## Sn2SrBa2O7 [I4/mmm]
r2SCAN with independent particles and HSE06's gap, at long wavelengths results
IPA birefringence Δn(0) in the static limit: 0.021
long-wavelength refractive index (IPA): 1.93

## NbPt3 [Pmmn]
DFT-r2SCAN results
magnetic moment per atom: 0.0 μB per atom

## NbTaTe4 [P2/m]
r2SCAN+rVV10 results
D_calc: 7.96 g/cm^3
energy relative to the most stable decomposition products: 37 meV/atom
cohesive energy: 4.64 eV per atom
DOS at the Fermi level: 0.64 per eV per atom

## Cd3Th [P63/mmc]
DFT-r2SCAN results
ħω_p (r²SCAN): 3.57 eV
300 K resistivity of 8-nm-wide square nanowires calculated with the r²SCAN functional: 62.5 μΩ·cm
ρ_ph(77 K) from Ziman's formula with r2SCAN: 9.41 μΩ·cm
r2SCAN relative temperature coefficient of the electron-phonon resistivity, d(ln ρ)/dT, at room temperature: 0.34 % per K
electron transport lifetime τ_tr at room temperature (Drude model, r2SCAN): 9.4 fs
maximum-to-minimum directional resistivity ratio: 1.10

## Be3AsP [Cc]
r2SCAN+rVV10 results
magnetic moment per atom: 0.0 μB per atom

## Li2C6I [R3m]
r2SCAN+rVV10 results
optical transmission window width above the lowest-energy plasmon: 1.34 eV
width of the energy window where the principal components of Re ε differ in sign: 2.07 eV
C*: 79
CIE L*: 74
CIELAB a*: 3
CIELAB b*: 79

## SbTe3 [R-3m], element: Te
r2SCAN, with a core hole results
mean E_B(Te 3d5/2) with the core hole included: 572.82 eV
range of Te 3d5/2 core-level binding energies across sites: 1.54 eV

## TlAg3S2 [C2/m]
DFT-r2SCAN results
magnetic moment per atom: 0.0 μB per atom

## Zr2Nb3Al [R-3m]
DFT-PBEsol results
computed energy gap: 0.0 eV

## Br3F [Cm]
r2SCAN+rVV10 results
cell volume per atom: 26 Å³ per atom

## RhBiO3 [R3m]
DFT-r2SCAN results
D_calc: 9.10 g/cm^3
energy relative to the most stable decomposition products: 148 meV/atom
cohesive energy: 4.18 eV per atom

## HgTe2O5 [P21]
DFT-r2SCAN results
cell volume per atom: 16 Å³ per atom

## AlLi2F5 [C2/m]
DFT-r2SCAN results
Debye sound velocity: 3.77 km s⁻¹
maximum sound velocity over all directions: 8.29 km s⁻¹
speed of the slowest acoustic mode in its slowest direction: 2.81 km s⁻¹
longitudinal acoustic impedance of the polycrystalline aggregate: 16.4 MRayl
Cahill minimum thermal conductivity κ_min at room temperature: 1.26 W m-1 K-1

## CsSbO4H4 [C2]
DD-RSH-CAM with spin-orbit coupling results
computed energy gap: 6.1 eV

## zirconium monophosphide [P63/mmc]
DFT-r2SCAN results
formation energy from the elements: -1.4 eV per atom

## HfMgN2 [I41/amd]
r2SCAN+rVV10 results
magnetic moment per atom: 0.0 μB per atom